- transition state for the protolysis reaction NbI$_{5}$ + CH$_{3}$CH(CH$_{3}$)OH → Nb(CH$_{3}$CH(CH$_{3}$)O)I4 + HI in the gas phase, on the singlet surface: ωB97X-D3(BJ) interatomic distance R(Nb-I) of the cleaving bond 3.06 Å, Nb-I Mayer bond order (breaking bond) 0.60, interatomic distance R(H-O) of the cleaving bond 1.41 Å, H-O Mayer bond order (breaking bond) 0.19, distance between the Nb and O atoms of the bond being made 1.95 Å, Mayer bond order of the forming Nb-O bond 0.79
- transition state for the gas-phase ligand-exchange reaction NbI$_{5}$ + Al(C$_{2}$H$_{5}$)$_{3}$ → Nb(C$_{2}$H$_{5}$)I$_{4}$ + Al(C$_{2}$H$_{5}$)$_{2}$I, step 1 of 2 on the singlet surface: ωB97X-D3(BJ) distance between the Nb and I atoms whose bond is broken in the reaction 2.66 Å, Nb-I Mayer bond order (bond broken by the reaction) 1.17, distance between the Al and C atoms whose bond is broken in the reaction 1.98 Å, Al-C Mayer bond order (bond broken by the reaction) 1.00, niobium–carbon distance for the bond that the reaction forms 3.63 Å, bond order (Mayer) of the Nb–C bond formed on going from reactants to products 0.05